First-principles data

Ag1 N1 Te1 Th1 (space group P4/nmm), gap: HSE06, wavelength: 795, thickness: 500 / r²SCAN with independent particles and HSE06's gap, at long wavelengths / long-wave refractive index by independent particles 3.02 / long-wave birefringence by independent particles 0.089
Co1 I1 Sc1 (space group F-43m) / DFT (r2SCAN) / volume 19.3 Å³ per atom
Mo6 Se2 Te6 Th1 (space group R-3) / r²SCAN+rVV10 / calculated band gap 0.69 eV
lutetium stannate (space group Fd-3m) / hybrid DFT (HSE06) / formation energy -2.61 eV per atom
(2 1 1)-oriented Pb1 Te3 surface (space group P4/mmm) / r²SCAN+rVV10 / surface energy 0.34 J/m²
B16 Mg4 Re1 Ru3 (space group Pm) / r²SCAN+rVV10 / density 5.61 g/cm³ / energy above competing phases 71 meV/atom / cohesive energy 5.88 eV/atom / states at Fermi level 0.19 per eV per atom
As1 Ge2 Si4 (space group P-3m1) / r²SCAN+D4 / density 3.65 g/cm³ / energy above competing phases 34 meV/atom
Ga2 La1 O6 Y1 (space group R3) / G0W0 with spin-orbit coupling / calculated band gap 6.10 eV
Ge3 O8 Ti1 (space group Cmmm), temperature: 300 / Boltzmann equation in r²SCAN / mean lattice thermal conductivity in r2SCAN at 300 K 23.6 W/(m K) / lattice thermal conductivity in its worst direction at 300 K by the Boltzmann equation in r2SCAN 20.68 W/(m K) / ratio of the best direction's lattice thermal conductivity to the worst's at 300 K by the Boltzmann equation in r2SCAN 1.42 / mean width of the phonons, as a share of their frequency, at 300 K by the Boltzmann equation in r2SCAN 1.42 % / share of the lattice thermal conductivity that is tunnelling between modes at 300 K by the Boltzmann equation in r2SCAN 2.67 %
C4 Ti3 W1 (space group C2/m), spin-orbit: if heavy / Eliashberg theory (on r²SCAN's linear response, with PBEsol's spin-orbit correction) / coherence length without defects in r2SCAN, with any correction for spin-orbit coupling 138 nm / spread of the superconducting gap over the Fermi surface in r2SCAN, with any correction for spin-orbit coupling 41 % / product of λ and the phonons' mean square energy in r2SCAN, with any correction for spin-orbit coupling 1262 meV²
Cs3Cu5O4 (space group C2/m) / DFT (r2SCAN) / shear modulus 9 GPa / Young's modulus 24 GPa
ordered BiOI0.5Cl0.5 (space group P4/nmm), temperature: 300 / Boltzmann equation in r²SCAN+rVV10 / mean lattice thermal conductivity at 300 K by the Boltzmann equation in r2SCAN 2.69 W/(m K) / lattice thermal conductivity in its worst direction at 300 K by the Boltzmann equation in r2SCAN 0.59 W/(m K) / ratio of the lattice thermal conductivity in r2SCAN with dispersion forces at 300 K in the best direction to that in the worst 6.4 / mean width of the phonons, as a share of their frequency, in r2SCAN with dispersion forces at 300 K 3.7 % / share of the lattice thermal conductivity that is tunnelling between modes at 300 K by the Boltzmann equation in r2SCAN 6.00 %
ordered Ga0.25Al0.75Sb (space group P-43m) / perturbation theory (r²SCAN) / electronic permittivity, as AMSET was given it 11.2
ordered MgSn0.5Ge0.5N2 (space group Pmn2_1) / Boltzmann equation in r²SCAN / share of the lattice thermal conductivity that is tunnelling between modes at 300 K by the Boltzmann equation in r2SCAN 0.33 % / ratio of the best direction's lattice thermal conductivity to the worst's at 300 K by the Boltzmann equation in r2SCAN 1.39 / lattice thermal conductivity in r2SCAN at 300 K in the worst direction 42.3 W/(m K) / mean width of the phonons, as a share of their frequency, at 300 K by the Boltzmann equation in r2SCAN 0.39 % / mean lattice thermal conductivity at 300 K by the Boltzmann equation in r2SCAN 52.07 W/(m K)
Sc6ZrN7 (space group R-3), anion: N / DFT (r2SCAN) / energy of hydrolysis to NH3 -1.49 eV per H₂O
P4 Se4 (space group I-42m) / rev-vdW-DF2 / magnetic moment 0.00 μB per atom